formula & space group & functional & result \\
\hline
Y3Pd12Cu & P4/mmm & DFT-r2SCAN & mean Bader charge (Y) 1.74 e; mean Bader charge (Pd) -0.46 e; mean Bader charge (Cu) 0.30 e \\
Ga$_4$Ir$_3$PtSr$_2$ & P$\bar{4}$m2 & DFT-r2SCAN & mean Bader charge (Sr) 1.42 e; mean Bader charge (Ir) -1.27 e; mean Bader charge (Pt) -0.96 e; mean Bader charge (Ga) 0.48 e \\
CrMnFe6 & R-3m & DFT-r2SCAN & unscreened plasma energy of free electrons 3.55 eV; least unscreened plasma energy over polarisations 3.21 eV; lowest plasmon 9.00 eV; plasmonic quality −ε1/ε2 at 633 nm 0.01; sunlight absorbed by an opaque piece 37 %; daylight through a 10 nm film 17 % \\
F$_6$MnRb$_2$Zn & Fm$\bar{3}$m & r2SCAN+U & distance to the next valence band of its spin 0.31 eV \\
La7Br12Cl & R-3 & r2SCAN+rVV10 & electrons per atom (filled shells, La 5d) 1.9; band centre from the valence band top (filled shells, La 5d) -3.37 eV; electrons per atom (filled shells, La 4f) 0.2; band centre from the valence band top (filled shells, La 4f) -2.80 eV; electrons per atom (filled shells, Br 4p) 5.3; band centre from the valence band top (filled shells, Br 4p) -5.19 eV \\
Ni3MnCr2(PO4)6 & R3 & r2SCAN+U & other spins edge below the valence band top 0.32 eV; other spins edge above the conduction band bottom 1.41 eV \\
IrLa$_6$O$_{12}$ & R$\bar{3}$ & DFT-r2SCAN & net moment 0.00 μB/atom \\
CoMo$_5$Rh$_6$ & Immm & DFT-r2SCAN & resistivity times mean free path along worst axis 13.4 ×10⁻¹⁶ Ω m²; spin polarisation of current -22 % \\
PS$_3$Sc$_8$Se$_3$ & R$\bar{3}$m & DFT-r2SCAN & colour CIELAB (L*) 72; colour CIELAB (a*) 1; colour CIELAB (b*) 32; colour CIELAB (C*) 32 \\
NpRb$_3$Se$_4$ & P2/c & r2SCAN+rVV10 & distance to the next valence band of its spin 0.02 eV \\
Rb$_2$KCeF$_6$ & P2$_1$/c & r2SCAN+U & volume 20.9 Å³/atom \\
Se$_3$SnSr$_2$ & C2/c & r2SCAN+rVV10 & energy of formation -1.72 eV/atom \\